reaction CH₂CH* + O* → CH₂C* + OH* on the Ni(111) surface
functional: harmonic transition-state theory on RPBE//rev-vdW-DF2
log10 of the forward rate constant in s⁻¹ (200 °C, per site at unit coverages): 2.7
log10 of the forward rate constant in s⁻¹ (300 °C, per site at unit coverages): 4.6
log10 of the forward rate constant in s⁻¹ (400 °C, per site at unit coverages): 5.9
log10 of the backward rate constant in s⁻¹ (300 °C, per site at unit coverages): 3.3

reaction CH₃OH* + O* → CH₃O* + OH* on the Mo(321) surface
functional: harmonic transition-state theory on optB88-vdW//rev-vdW-DF2
remark: the same calculation in rev-vdW-DF2 missed its lab check on barriers; a lower minimum lies just before the saddle; no saddle was found on the path
log10 of the forward rate constant in s⁻¹ (200 °C, per site at unit coverages): 13.0
log10 of the forward rate constant in s⁻¹ (300 °C, per site at unit coverages): 13.1
log10 of the forward rate constant in s⁻¹ (400 °C, per site at unit coverages): 13.1

the reaction Al(C2H5)2* + RuF5* → Al(C2H5)2F* + RuF4* on Al-terminated RuAl(100)
functional: harmonic transition-state theory on optB88-vdW//rev-vdW-DF2
remark: the same calculation in rev-vdW-DF2 missed its lab check on barriers; a lower minimum lies just before the saddle
log10 of the forward rate constant in s⁻¹ (200 °C, per site at unit coverages): 10.7
log10 of the forward rate constant in s⁻¹ (300 °C, per site at unit coverages): 11.2
log10 of the forward rate constant in s⁻¹ (400 °C, per site at unit coverages): 11.6

CHOH* → CH* + OH* on Al-terminated Al₃Ti(110)
functional: harmonic transition-state theory on rev-vdW-DF2
remark: this method missed its lab check on barriers
log10 of the forward rate constant in s⁻¹ (200 °C): 13.0
log10 of the forward rate constant in s⁻¹ (300 °C): 13.0
log10 of the forward rate constant in s⁻¹ (400 °C): 13.0
log10 of the backward rate constant in s⁻¹ (300 °C, per site at unit coverages): -4.0

reaction Ta((CH3)3CN)(NH2)* → Ta((CH3)3CNH)(NH)* on N-terminated ε-TaN(10-11)
functional: harmonic transition-state theory on optB88-vdW//rev-vdW-DF2
remark: the same calculation in rev-vdW-DF2 missed its lab check on barriers
log10 of the forward rate constant in s⁻¹ (200 °C): -8.5
log10 of the forward rate constant in s⁻¹ (300 °C): -4.8
log10 of the forward rate constant in s⁻¹ (400 °C): -2.3
log10 of the backward rate constant in s⁻¹ (300 °C): -3.4

the reaction CO2* → CO* + O* on Ru(0001) precovered with 5.9 CO per nm², 1.02 nm² cell
functional: harmonic transition-state theory on r²SCAN+rVV10//rev-vdW-DF2
remark: the same calculation in rev-vdW-DF2 missed its lab check on clean surfaces' barriers
log10 of the forward rate constant in s⁻¹ (200 °C): 9.1
log10 of the forward rate constant in s⁻¹ (300 °C): 9.9
log10 of the forward rate constant in s⁻¹ (400 °C): 10.4
log10 of the backward rate constant in s⁻¹ (300 °C, per site at unit coverages): -1.7

the reaction CH3C(CH2)(CH3)NH2* → CH3C(CH)(CH3)NH2* + H* on Rh(111)
functional: harmonic transition-state theory on rev-vdW-DF2
remark: this method missed its lab check on barriers
log10 of the forward rate constant in s⁻¹ (200 °C): 10.4
log10 of the forward rate constant in s⁻¹ (300 °C): 10.8
log10 of the forward rate constant in s⁻¹ (400 °C): 11.2
log10 of the backward rate constant in s⁻¹ (300 °C, per site at unit coverages): 7.5

surface reaction SiH₂CH₃(a) → CH₃(a) + SiH₂(a) over Si-terminated PtSi(011) (axes b < a < c)
functional: harmonic transition-state theory on r²SCAN+rVV10//rev-vdW-DF2
remark: the same calculation in rev-vdW-DF2 missed its lab check on barriers
log10 of the forward rate constant in s⁻¹ (200 °C): -0.4
log10 of the forward rate constant in s⁻¹ (300 °C): 1.8
log10 of the forward rate constant in s⁻¹ (400 °C): 3.3
log10 of the backward rate constant in s⁻¹ (300 °C, per site at unit coverages): -1.7

CH₂NH* dissociation to CH₂* and NH* on the silicon-terminated hexagonal MoSi₂(101̄1) surface
functional: harmonic transition-state theory on optB88-vdW//rev-vdW-DF2
remark: the same calculation in rev-vdW-DF2 missed its lab check on barriers
log10 of the forward rate constant in s⁻¹ (200 °C): 0.4
log10 of the forward rate constant in s⁻¹ (300 °C): 2.8
log10 of the forward rate constant in s⁻¹ (400 °C): 4.4
log10 of the backward rate constant in s⁻¹ (300 °C, per site at unit coverages): -3.2
log10 of the reaction probability per collision from the gas (300 °C): 0.0

reaction Ir(C2H4)2(acac)* → Ir(C2H4)(acac)* + C2H4* on Ir(211), acac: acetylacetonate
functional: harmonic transition-state theory on optB88-vdW//rev-vdW-DF2
remark: the same calculation in rev-vdW-DF2 missed its lab check on barriers; it probably has a faster way to split; DFT didn't follow the whole path
log10 of the forward rate constant in s⁻¹ (200 °C): 11.8
log10 of the forward rate constant in s⁻¹ (300 °C): 12.2
log10 of the forward rate constant in s⁻¹ (400 °C): 12.4
log10 of the backward rate constant in s⁻¹ (300 °C, per site at unit coverages): -10.3
log10 of the reaction probability per collision from the gas (300 °C): 0.0

Al(CH₃)₃(ads) → Al(CH₃)₂(ads) + CH₃(ads) on θ-CuAl₂(001) (Al-terminated, Cl precoverage 5.5 nm⁻²), in-plane cell area 1.46 nm²
functional: harmonic transition-state theory on rev-vdW-DF2
remark: this method missed its lab check on clean surfaces' barriers; the surface itself rearranges; the layer rearranges into a higher form than its reference, and a lower one may exist; may be too fast, as any rise to the separated fragments isn't counted
log10 of the forward rate constant in s⁻¹ (200 °C): 6.0
log10 of the forward rate constant in s⁻¹ (300 °C): 7.0
log10 of the forward rate constant in s⁻¹ (400 °C): 7.7
log10 of the reaction probability per collision from the gas (300 °C, if the layer doesn't block it): -4.3

*CH₃CCH₂ → *CH₂CCH₂ + *H over Co(0001)
functional: harmonic transition-state theory on r²SCAN+rVV10//rev-vdW-DF2
remark: the same calculation in rev-vdW-DF2 missed its lab check on barriers
log10 of the forward rate constant in s⁻¹ (200 °C): 7.7
log10 of the forward rate constant in s⁻¹ (300 °C): 8.7
log10 of the forward rate constant in s⁻¹ (400 °C): 9.3

surface decomposition of Al(CH₃)₂ClF* to Al(CH₃)₂Cl* + F* on the Al termination of Al₃Ta(110)
functional: harmonic transition-state theory on optB88-vdW//rev-vdW-DF2
remark: the same calculation in rev-vdW-DF2 missed its lab check on barriers; the barrier may be too low, as DFT didn't follow the whole path
log10 of the forward rate constant in s⁻¹ (200 °C): 1.1
log10 of the forward rate constant in s⁻¹ (300 °C): 3.1
log10 of the forward rate constant in s⁻¹ (400 °C): 4.5
log10 of the backward rate constant in s⁻¹ (300 °C, per site at unit coverages): 7.1

reaction CH3C(CH2)CH2* → tmm* + H* on Mo/N-terminated β-Mo2N(001), tmm: trimethylenemethane
functional: harmonic transition-state theory on optB88-vdW//rev-vdW-DF2
remark: the same calculation in rev-vdW-DF2 missed its lab check on barriers
log10 of the forward rate constant in s⁻¹ (200 °C): 9.9
log10 of the forward rate constant in s⁻¹ (300 °C): 10.4
log10 of the forward rate constant in s⁻¹ (400 °C): 10.7

reaction Cu(cyclo[CCHCHCHCH])(P(CH3)3)* → Cu(P(CH3)3)* + cyclo[CCHCHCHCH]* on Cu(111)
functional: harmonic transition-state theory on r²SCAN+rVV10//rev-vdW-DF2
remark: the same calculation in rev-vdW-DF2 missed its lab check on barriers
log10 of the forward rate constant in s⁻¹ (200 °C): 3.9
log10 of the forward rate constant in s⁻¹ (300 °C): 5.6
log10 of the forward rate constant in s⁻¹ (400 °C): 6.8
log10 of the backward rate constant in s⁻¹ (300 °C, per site at unit coverages): 13.1

the reaction Co(tmeda)Cl2* → Co(CH3N(CH2)CH2CH2N(CH3)CH3)Cl2* + H* on Al/Co-terminated CoAl(110), tmeda: tetramethylethylenediamine
functional: harmonic transition-state theory on rev-vdW-DF2
remark: this method missed its lab check on barriers
log10 of the forward rate constant in s⁻¹ (200 °C): 6.2
log10 of the forward rate constant in s⁻¹ (300 °C): 7.1
log10 of the forward rate constant in s⁻¹ (400 °C): 7.7
log10 of the backward rate constant in s⁻¹ (300 °C, per site at unit coverages): 1.1
log10 of the reaction probability per collision from the gas (300 °C): 0.0

adsorbed-state dissociation Ti(N(CH₃)₂)* → Ti* + N(CH₃)₂* on TiN(100) terminated by both N and Ti
functional: harmonic transition-state theory on r²SCAN+rVV10//rev-vdW-DF2
remark: the same calculation in rev-vdW-DF2 missed its lab check on barriers; an earlier saddle may be higher
log10 of the forward rate constant in s⁻¹ (200 °C): -2.1
log10 of the forward rate constant in s⁻¹ (300 °C): 0.5
log10 of the forward rate constant in s⁻¹ (400 °C): 2.4
log10 of the backward rate constant in s⁻¹ (300 °C, per site at unit coverages): 12.9

splitting of surface-bound SiF₂I into surface-bound SiF₂ and one iodine adatom on the silicon/titanium-terminated (131) face of C54 TiSi₂ (a-axis shortest, c-axis longest)
functional: harmonic transition-state theory on r²SCAN+rVV10//rev-vdW-DF2
remark: the same calculation in rev-vdW-DF2 missed its lab check on barriers
log10 of the forward rate constant in s⁻¹ (200 °C): 12.1
log10 of the forward rate constant in s⁻¹ (300 °C): 12.2
log10 of the forward rate constant in s⁻¹ (400 °C): 12.3
log10 of the backward rate constant in s⁻¹ (300 °C, per site at unit coverages): 6.9

the reaction HCl* + O* → OH* + Cl* on Si-terminated Mo3Si(110)
functional: harmonic transition-state theory on RPBE//rev-vdW-DF2
remark: no saddle was found on the path
log10 of the forward rate constant in s⁻¹ (200 °C, per site at unit coverages): 12.9
log10 of the forward rate constant in s⁻¹ (300 °C, per site at unit coverages): 12.9
log10 of the forward rate constant in s⁻¹ (400 °C, per site at unit coverages): 12.9
log10 of the backward rate constant in s⁻¹ (300 °C, per site at unit coverages): 4.5

the reaction Ni(CH3NC(CH3)NCH2)* → Ni* + CH3NC(CH3)NCH2* on Al/Ni-terminated NiAl(110)
functional: harmonic transition-state theory on rev-vdW-DF2
remark: this method missed its lab check on barriers
log10 of the forward rate constant in s⁻¹ (200 °C): 7.5
log10 of the forward rate constant in s⁻¹ (300 °C): 8.5
log10 of the forward rate constant in s⁻¹ (400 °C): 9.1
log10 of the backward rate constant in s⁻¹ (300 °C, per site at unit coverages): 9.2

scission of chemisorbed Ru(OH) into adsorbed RuO and adsorbed H on CsCl-type RuSi(110) with Ru/Si termination
functional: harmonic transition-state theory on RPBE//rev-vdW-DF2
log10 of the forward rate constant in s⁻¹ (200 °C): -4.2
log10 of the forward rate constant in s⁻¹ (300 °C): -1.4
log10 of the forward rate constant in s⁻¹ (400 °C): 0.6
log10 of the backward rate constant in s⁻¹ (300 °C, per site at unit coverages): 2.9

the reaction SiClI* → SiCl* + I* on Si-terminated TaSi2(10-12)
functional: harmonic transition-state theory on r²SCAN+rVV10//rev-vdW-DF2
remark: the same calculation in rev-vdW-DF2 missed its lab check on barriers
log10 of the forward rate constant in s⁻¹ (200 °C): 12.3
log10 of the forward rate constant in s⁻¹ (300 °C): 12.3
log10 of the forward rate constant in s⁻¹ (400 °C): 12.4